Calculated properties

Formula, Symmetry, Case, Method, Remark, Result
YVO3, P21/c, -, r²SCAN+U, -, "pressure derivative of the band gap -5.0 meV/GPa; calculated derivative of the band gap with respect to ln V 1.00 eV; calculated slope of the minimum direct gap vs. ln(V/V0) 0.78 eV; volume dependence of the magnetic moment, ∂ln m/∂ln V 0.27; bulk modulus of elasticity 198 GPa"
In0.4375Al0.5625As0.5P0.5/InP heterostructure grown on In0.375Ga0.625As(001), -, -, HSE06 + SOC, -, conduction band offset (second layer relative to the first layer) -0.501 eV
Tm5Ir3, P63/mcm, 193Ir Mössbauer spectrum, r2SCAN, -, QS(Ir) -1.81 mm/s; zz component of the Ir electric-field-gradient tensor in its principal axis system -10.7 ×10²¹ V/m²; (Vxx − Vyy)/Vzz at the Ir site 0.78
α-Si3N4, -, -, r2SCAN, signs depend on the cell's orientation, second-order nonlinear coefficient d31 -0.45 pm/V; second-order nonlinear coefficient d33 0.44 pm/V; second-order nonlinear coefficient d11 0.34 pm/V
Ba3Pd2Au2Ge4, Immm, 197Au Mössbauer spectrum, r2SCAN, -, QS(Au) 4.30 mm/s; zz component of the Au electric-field-gradient tensor in its principal axis system 40.3 ×10²¹ V/m²; (Vxx − Vyy)/Vzz at the Au site 0.19
Mg2V2O7, P-1, "V on Mg's site, site 2i at 0.07 0.29 0.58", r²SCAN with HSE06 band edges, further charges may be stable, "E_ZPL (hole capture, initial charge +1) 2.61 eV; relaxation energy E_rel (hole capture, initial charge +1) 0.66 eV; mean phonon energy ħω for hole capture at q = +1 78 meV; peak emission energy Eem for hole capture at charge +1 (if radiative) 1.95 eV; spectral width of the emission at room temperature (h⁺ capture, initial q = +1) 0.56 eV"
P-4m2 InGaSb2(100) [zincblende (110)] on Fd-3m MgSc2S4(110), -, -, r²SCAN+rVV10 with HSE06 band edges, -, valence band offset (film relative to the substrate) 2.57 eV; conduction band offset (film relative to the substrate) 0.05 eV
TiW3Fe8, P3m1, -, r²SCAN + SOC, -, magnetocrystalline anisotropy energy per unit volume -0.45 MJ/m³; magnetocrystalline anisotropy energy -0.054 meV per magnetic atom
SrCa3Hf4O12, Pm, "Nb-on-Hf substitution (Nb_Hf), 2c site (0.49, 0.25, 0.96), most favorable growth conditions for this defect", r²SCAN with HSE06 band edges, further charges may be stable, defect formation energy E^f for a mid-gap Fermi level -0.84 eV
VFeIr2, P4/mmm, -, r2SCAN, -, zz component of the Ir electric-field-gradient tensor in its principal axis system 10.6 ×10²¹ V/m²; (Vxx − Vyy)/Vzz at the Ir site 0.38; magnitude of the Ir quadrupole coupling constant 210 MHz; highest ν_NQR(Ir) 107 MHz
trigonal GeO2(10-10) with a BaBr2(001) overlayer, -, -, r²SCAN+rVV10, -, W_sep 0.32 J m⁻²; minimum atom–atom distance between film and substrate 2.31 Å; interface dipole potential -0.83 eV
Zr3Ni4Bi2Sb2, I-42m, -, GW (G0W0 from r²SCAN), -, calculated direct gap Eg^dir 1.26 eV; quasiparticle weight at the valence band maximum 0.75; QP weight at the CBM 0.72; calculated E_gap with SO coupling 0.69 eV; calculated SOC-corrected minimum direct gap 1.23 eV
EuPb, P4/mmm, -, PBEsol, -, plasma frequency per spin channel 2.6 eV; density of states at the Fermi level per spin 0.41 per eV per atom; electron–phonon coupling constant λ for each spin channel 0.35; transport EPC parameter in each spin channel 0.51
K2Pt, Fm-3m, p-type transport, HSE06 + SOC, "The holes are so heavy that they may hop rather than move in bands, which the calculation assumes", Seebeck coefficient S at T = 900 K and doping concentration 1e+18 cm⁻³ 895 μV/K
"amorphous Si–B–La–O (18.5 at.% Si, 12.7 at.% B, 5.1 at.% La and 63.7 at.% O)", -, -, r²SCAN+U with HSE06's shift, a learned potential made the glass, calculated Tauc gap 6.789 eV; refractive index at 633 nm 1.574
Ba8PtS3I4, R-3m, -, r²SCAN+rVV10, -, shortest Ba–Pt bond length 3.11 Å; shortest Ba–S bond length 3.15 Å; shortest Ba–I bond length 3.58 Å
Sr3ErRhO6, R-3c, -, r2SCAN, -, Fröhlich coupling constant α for electrons 5.63
MnCoGe, P-62m, -, r²SCAN + SOC, -, magnetocrystalline anisotropy energy per unit volume -0.42 MJ/m³; magnetocrystalline anisotropy energy -0.051 meV per magnetic atom
CsCl(100) with a PdSe(001) overlayer, -, -, r²SCAN+rVV10, -, W_sep 0.33 J m⁻²
rhombohedral LaAlO3, R-3c, complex of the H interstitial and a Si-on-Al substitution (H_i–Si_Al), r2SCAN, Si_Al–H_i(+2) is lower with its parts further apart, E_bind for Si_Al^{+} + H_i^{+} → (Si_Al–H_i)^{2+} (isolated defects minus complex) -0.28 eV
Mg2MnTcN4, P2, -, r2SCAN, -, valence band effective density of states Nv at room temperature 2.3e+19 cm⁻³; spacing between the uppermost valence band and the next one of like spin 0.41 eV; separation of the valence-band edges of the two spin channels 0.00 eV
EuIr4In2Ge4, I-42m, -, r2SCAN, -, magnitude of the Ir quadrupole coupling constant 310 MHz; highest ν_NQR(Ir) 156 MHz
Sc3IrGe3, Cmcm, -, r2SCAN, -, zz component of the Ir electric-field-gradient tensor in its principal axis system 9.79 ×10²¹ V/m²; (Vxx − Vyy)/Vzz at the Ir site 0.53; magnitude of the Ir quadrupole coupling constant 193 MHz; highest ν_NQR(Ir) 101 MHz
SrPtZnGe2, I-4m2, -, r2SCAN, -, (Vxx − Vyy)/Vzz at the Ge site 0.14
SrIn2P2, P63/mmc, -, r²SCAN + SOC, "The undoped crystal's own electrons and holes change the coefficient by 10 μV/K or more up to 10¹⁸ per cm³ at 900 K, and the second set's often at heavier doping and lower temperature too. Those values hang on the gap, and on giving electrons and holes the same relaxation time. r2SCAN usually makes a gap too narrow. HSE06 gives these bands a gap of 1.03 eV", undoped Seebeck coefficient at 900 K 9 μV/K
alpha-Al2O3, R-3c, -, r2SCAN, -, integrated intensity of the strongest Raman line as a percentage of the total 49; scattering efficiency of the strongest Raman line 2.5 ×10⁻⁹ per cm per sr; Raman scattering efficiency dS/dΩ summed over all modes 5.2 ×10⁻⁹ per cm per sr
Sr2FeGeO6, Fm-3m, -, r2SCAN, -, spin wave stiffness parameter Dsw 161 meV Å²; exchange stiffness constant 2.3 pJ/m
HgIn4P4S, R3m, p-type transport, HSE06 + SOC, -, maximum power factor per unit relaxation time (PF/τ) at room temperature 6.7 ×10¹⁰ W/(m K² s); maximum power factor per unit relaxation time (PF/τ) at 600 K 24 ×10¹⁰ W/(m K² s); maximum power factor per unit relaxation time (PF/τ) at 900 K 46 ×10¹⁰ W/(m K² s)
U2Pt2Sn, P42/mnm, -, r2SCAN, -, zz component of the Pt electric-field-gradient tensor in its principal axis system 28.9 ×10²¹ V/m²; (Vxx − Vyy)/Vzz at the Pt site 0.00
TaMn3Rh4, P4/mmm, -, r²SCAN + SOC, -, magnetocrystalline anisotropy energy per unit volume 0.23 MJ/m³; magnetocrystalline anisotropy energy 0.056 meV per magnetic atom; μ₀H_a 0.41 T; hardness parameter κ 0.38; theoretical (BH)_max 329 kJ/m³
CaYCuTe2Se, Cmcm, -, r²SCAN + SOC, "The undoped crystal's own electrons and holes change the coefficient by 10 μV/K or more up to 10¹⁹ per cm³ at 900 K, and the second set's often at heavier doping and lower temperature too. Those values hang on the gap, and on giving electrons and holes the same relaxation time. r2SCAN usually makes a gap too narrow. HSE06 gives these bands a gap of 1.01 eV", ni at room temperature 1.9e+13 cm⁻³
Al0.25Ga0.75As0.375Sb0.625/Ga0.625In0.375As heterostructure grown on InP(001), -, -, HSE06 + SOC, -, conduction band offset (second layer relative to the first layer) -0.778 eV; calculated Eg(first layer) 1.030 eV